DFT results

Calculations on the etch step *OH + *OH → *O + H2O(g) (H2O forming from OH and a neighbouring OH; once the site has reacted with 2 HBr) on clean La2O3(0001) (hexagonal polymorph) (computational cell spanning 1.20 nm² in the surface plane) with r2SCAN+rVV10 (remark: not checked against measurements; a higher saddle may lie on the way; includes a rearrangement after desorption; the initial surface may have a lower form) yield an overall barrier (largest rise from any state to a later one, desorption included) of 1.60 eV. With RPBE//r2SCAN+rVV10, we obtain for the etch step *TaBr + *Br → TaBr2(g) (the Ta is an adatom, and takes Br from the terrace) on Ta(110) at a terrace loading of 3.3 Br/nm² (simulation cell with a 1.23 nm² cross-section parallel to the surface) (remark: not checked against measurements; its electronic state is in doubt; the open-shell product is less sure; the saddle may be that of another motion) an overall barrier (largest rise from any state to a later one, desorption included) of 4.08 eV. Calculations on F out-diffusion at Si-terminated PtSi(011) (lattice setting b < a < c, 1.3 × 10¹⁴ F atoms/cm², initial state the most stable site at depth ≤ 2.37 Å, final state the most stable surface site) with rev-vdW-DF2 (remark: not checked against measurements; the saddle leads to a state with a displaced host atom) yield an overall barrier (without zero-point energy) of 1.11 eV, a zero-point correction to the barrier of -0.01 eV and a rate prefactor (300 °C) of 3.7e+12 s⁻¹. Calculations on inward diffusion of N at the Si-terminated MnP-type RhSi(011) surface (axes b < a < c, the most weakly bound atom of an adsorbed layer of 5.1 N atoms/nm² (4 per cell), with the others left on the surface, from its most stable site on the surface to that up to 2.15 Å deep) with r2SCAN+rVV10 on rescaled rev-vdW-DF2 geometries (remark: not checked against measurements; metastable, as a structure with another adatom moved lies lower; the saddle leads to a state with another adatom moved) yield an overall barrier (without zero-point energy) of 1.73 eV. With r2SCAN+rVV10, we obtain for the reaction O-H* + O-Sn(NMe2)3* → (O)2Sn(NMe2)2* + HNMe2 (later ligand exchange; following O-H* + Sn(NMe2)4 → O-Sn(NMe2)3* + HNMe2; the grafted Sn is bonded to two O of the surface) on hydroxylated monoclinic-phase HfO2 (-111), OH site density 2.3 per nm² terminal plus 2.3 per nm² bridging (cell cross-section 1.31 nm² parallel to the surface) (remark: this method missed its lab check on barriers; other bonds change too) an overall barrier (largest rise from any state to a later one, desorption included) of 1.86 eV. Calculations on outdiffusion of atomic oxygen at the nickel/silicon-terminated NiSi(010) surface (axes b < a < c, 1.7 O atoms/nm², from its most stable site 2.15 to 4.3 Å deep to that up to 2.15 Å deep) with r2SCAN+rVV10 on rescaled rev-vdW-DF2 geometries (remark: not checked against measurements; metastable, as a structure with a displaced host atom lies lower; the saddle leads to a state with a displaced host atom) yield an overall barrier (without zero-point energy) of 0.24 eV. Calculations on the etch step (*O)2SiF2 + HF(g) + NH3(g) → (*O)SiF3 + *OH + NH3(g) (HF breaking the Si-O back bond, with NH3 as the proton's relay) on amorphous SiO2 with 4.1 OH per nm² (at a site where one Si atom starts bonded to F at 1.58, F at 1.58, O at 1.59, O at 1.61 Å, 1.45 nm² cell) with HSE06-D3(BJ)//r2SCAN+rVV10 (remark: r2SCAN+rVV10 missed its lab check on barriers; a barrierless path may exist; a better way to the gas may need less; a higher saddle may lie on the way; one patch of a glass that a learned potential made; one site of one small amorphous model; the reference surface relaxed to a lower form; the saddle covers only a later part of the step; the surface is metastable, as it has a lower form) yield an overall barrier (largest rise from any state to a later one, desorption included) of 1.58 eV. With RPBE on rescaled rev-vdW-DF2 geometries, we obtain for diffusion of subsurface H toward the Cu(100) surface (H adlayer at 15.4 at./nm² (9 at./cell), only the most weakly held atom starting below the surface, from its energetically preferred site within a depth of 2.15 Å to its preferred surface site) (remark: not checked against measurements; a host atom moved far off its site; metastable, as a structure with another adatom moved lies lower; the saddle leads to a state with another adatom moved) an overall barrier (without zero-point energy) of 0.43 eV. With RPBE on rescaled rev-vdW-DF2 geometries, we obtain for inward diffusion of H at the Rh(100) surface (the most weakly bound atom of an adsorbed layer of 10.4 H atoms/nm² (6 per cell), with the others left on the surface, from its most stable site up to 2.15 Å deep to that 2.15 to 4.3 Å deep) (remark: not checked against measurements; the saddle leads to a state with another adatom moved) an overall barrier (without zero-point energy) of 0.33 eV. With ωB97M-V//r2SCAN+rVV10, we obtain for the ligand transfer F* + Hacac → acac* + HF, which hands acac to a top Sc atom (originally bonded to 5 F) on ScF3(100) at its fivefold site (1.62 nm² cell) (remark: r2SCAN+rVV10 missed its lab check on barriers; a higher saddle may lie on the way; a lower path may exist; a more strongly bound state lies off this path) an overall barrier (largest rise from any state to a later one, desorption included) of 1.01 eV. Calculations on the reaction O-H* + Nb(OEt)5 → O-Nb(OEt)4* + EtOH (first ligand exchange) on hydroxylated α-Al2O3(0001), with 15.3 bridging OH per nm² (calculated in a cell of 1.37 square nanometers) with RPBE//r2SCAN+rVV10 (remark: r2SCAN+rVV10 missed its lab check on barriers; the path ends above the lowest product, and the step's own rise may be far lower) yield an overall barrier (largest rise from any state to a later one, desorption included) of 1.17 eV. Calculations on inward diffusion of C at the Ti(0001) surface (1.9 C atoms/nm², from its most stable site on the surface to that up to 2.15 Å deep) with RPBE on rescaled rev-vdW-DF2 geometries (remark: the same calculation in rev-vdW-DF2 missed its lab check; magnetic, but relaxed without spin) yield an overall barrier (without zero-point energy) of 0.21 eV. With rev-vdW-DF2, we obtain for inward diffusive transport of N at the mixed Al–Rh termination of RhAl(110) (from the most stable adsorbed state of N to its most stable absorbed state at depth ≤ 2.15 Å, at 1.3 atoms/nm²) (remark: not checked against measurements) an overall barrier (without zero-point energy) of 1.72 eV, a zero-point correction to the barrier of 0 eV and a rate prefactor (300 °C) of 4e+12 s⁻¹. Calculations on the ligand transfer F* + BF2Cl → Cl* + BF3, which hands Cl to a top Hf atom (originally bonded to 6 F) on (100) HfF4 surface (simulation cell with a 1.52 nm² cross-section parallel to the surface) with rev-vdW-DF2//r2SCAN+rVV10 (remark: r2SCAN+rVV10 missed its lab check on barriers; a more strongly bound state lies off this path) yield an overall barrier (largest rise from any state to a later one, desorption included) of 0.10 eV. With r2SCAN+rVV10, we obtain for the etch step (*As)2(*AsBr)GaBr → the surface without it + GaBr(g) (GaBr leaving; once the site has reacted with 1 Br2) on bare (110)-oriented GaAs substrate (computational cell spanning 1.35 nm² in the surface plane) (remark: not checked against measurements; a spin crossing wasn't calculated; it's only for a move to another site; the saddle may be that of another motion) an overall barrier (largest rise from any state to a later one, desorption included) of 2.73 eV. With BEEF-vdW on rescaled rev-vdW-DF2 geometries, we obtain for inward diffusion of C at the Al-terminated γ-TiAl(110) surface (indices of the four-atom cell, 1.5 C atoms/nm², from its most stable site on the surface to that up to 2.15 Å deep) (remark: not checked against measurements) an overall barrier (without zero-point energy) of 1.40 eV. Calculations on inward diffusion of S at the Si-terminated CoSi2(111) surface (2.0 S atoms/nm², from its most stable site on the surface to that up to 2.58 Å deep) with BEEF-vdW on rescaled rev-vdW-DF2 geometries (remark: not checked against measurements; the thin clean slab is slightly more stable with its upper planes slid; a lower route may have been missed; the saddle leads to a state with a displaced host atom) yield an overall barrier (without zero-point energy) of 4.46 eV. With RPBE//r2SCAN+rVV10, we obtain for the reaction O-H* + O-Zr(NEt2)3* → (O)2Zr(NEt2)2* + HNEt2 (later ligand exchange; following O-H* + Zr(NEt2)4 → O-Zr(NEt2)3* + HNEt2; the grafted Zr is bonded to two O of the surface) on hydroxylated m-ZrO2(-111) with 4.5 bridging OH per nm² (calculated in a cell of 1.33 square nanometers) (remark: r2SCAN+rVV10 missed its lab check on barriers; other bonds change too; the path ends above the lowest product, and the step's own rise may be far lower) an overall barrier (largest rise from any state to a later one, desorption included) of 0.67 eV. Calculations on the etch step (*C)3Si• + CF3I(g) → (*C)3SiI + CF3(g) (the dangling bond taking I from CF3I) on H-terminated 4H-SiC(0001) (one H per surface Si atom) (computational cell spanning 0.98 nm² in the surface plane) with RPBE//r2SCAN+rVV10 (remark: r2SCAN+rVV10 missed its lab check on barriers; no saddle was found; on the hexagonally stacked one of this polytype's two terraces; semilocal DFT tends to lower or remove radicals' barriers) yield an overall barrier (largest rise from any state to a later one, desorption included) of 0.00 eV. Calculations on out-diffusion of C at the δ-Ni2Si(100) surface terminated by Ni (axes b < a < c, 1.9 C atoms/nm², from its most stable site 2.15 to 4.3 Å deep to that up to 2.15 Å deep) with RPBE on rescaled rev-vdW-DF2 geometries (remark: not checked against measurements; the saddle leads to a state with a displaced host atom) yield an overall barrier (without zero-point energy) of 0.58 eV. With ωB97M-V//r2SCAN+rVV10, we obtain for the ligand transfer F* + AlCl3 → Cl* + AlFCl2, which hands Cl to a top Al atom (originally bonded to 4 F and 2 O) on amorphous-state AlOF (simulation cell with a 1.39 nm² cross-section parallel to the surface) (remark: r2SCAN+rVV10 missed its lab check on barriers; a higher saddle may lie on the way; a more strongly bound state lies off this path; one site of one small amorphous model; the saddle covers only part of the step; the saddle may be that of another motion; the starting site has a lower form) an overall barrier (largest rise from any state to a later one, desorption included) of 1.83 eV. With RPBE on rescaled rev-vdW-DF2 geometries, we obtain for B diffusion into the Si-terminated NiSi2(111) surface (2.0 B atoms/nm², from the lowest-energy site within 2.58 Å below the surface to the lowest-energy site at a depth of 2.58–5.16 Å) (remark: not checked against measurements; a host atom moved far off its site; metastable, as a structure with a displaced host atom lies lower; a lower minimum on the outer side makes the barrier from there higher; the saddle leads to a state with a displaced host atom) an overall barrier (without zero-point energy) of 0.84 eV. Calculations on the etch step *ReF4 + *F → ReF5(g) (the Re is an adatom, and takes F from the terrace) on Re(0001) with 8.6 F per nm² on its terrace (1.05 nm² cell) with rev-vdW-DF2//r2SCAN+rVV10 (remark: not checked against measurements; the open-shell product is less sure; the reference surface relaxed to a lower form; the surface rearranged as it relaxed) yield an overall barrier (largest rise from any state to a later one, desorption included) of 3.04 eV. Calculations on the etch step *W + *OH + HF(g) → *W-F + H2O(g) (HF turning OH into H2O; once the site has reacted with 1 HF) on pristine monoclinic WO3(001) (simulation cell with a 1.08 nm² cross-section parallel to the surface) with HSE06-D3(BJ)//r2SCAN+rVV10 (remark: not checked against measurements; a better way to the gas may need less; the barrier may be largely the molecule's release from another site) yield an overall barrier (largest rise from any state to a later one, desorption included) of 2.02 eV. Calculations on the reaction O-H* + Zr(NMe2)4 → O-Zr(NMe2)3* + HNMe2 (first ligand exchange) on a-InGaZnO4 (6.9 OH/nm²) (calculated in a cell of 1.16 square nanometers) with r2SCAN+rVV10 (remark: this method missed its lab check on barriers; no saddle was found; one patch of a glass that a learned potential made; the barrier from the intact adsorbed state is unknown; the path ends above the lowest product, and the step's own rise may be far lower) yield an overall barrier (largest rise from any state to a later one, desorption included) of 1.15 eV. With HSE06-D3(BJ)//r2SCAN+rVV10, we obtain for the ligand transfer F* + BCl3 → Cl* + BFCl2, which hands Cl to a top Y atom (originally bonded to 8 F) on (010) YF3 surface (simulation cell with a 1.66 nm² cross-section parallel to the surface) (remark: r2SCAN+rVV10 missed its lab check on barriers; a lower path may exist; a more strongly bound state lies off this path; the saddle may be that of another motion) an overall barrier (largest rise from any state to a later one, desorption included) of 0.44 eV. With RPBE//r2SCAN+rVV10, we obtain for the etch step *Si + *NH2 + HBr(g) → *Si-Br + NH3(g) (HBr turning NH2 into NH3; once the site has reacted with 2 HBr) on bare β-Si3N4(0001) (1.50 nm² cell) (remark: not checked against measurements; a higher saddle may lie on the way; a ligand bridges two atoms, which the equation doesn't show; includes a rearrangement after desorption; the surface is metastable, as it has a lower form) an overall barrier (largest rise from any state to a later one, desorption included) of 1.19 eV. Calculations on inward diffusion of H at the Si-terminated hexagonal MoSi2(10-11) surface (the most weakly bound atom of an adsorbed layer of 9.8 H atoms/nm² (7 per cell), with the others left on the surface, from its most stable site on the surface to that up to 2.15 Å deep) with r2SCAN+rVV10 on rescaled rev-vdW-DF2 geometries (remark: not checked against measurements) yield an overall barrier (without zero-point energy) of 1.36 eV. Calculations on N diffusion into the Al-terminated Al3Ta(110) surface (1.4 N atoms/nm², from the lowest-energy site within 2.15 Å below the surface to the lowest-energy site at a depth of 2.15–5 Å) with r2SCAN+rVV10 on rescaled rev-vdW-DF2 geometries (remark: not checked against measurements) yield an overall barrier (without zero-point energy) of 1.32 eV.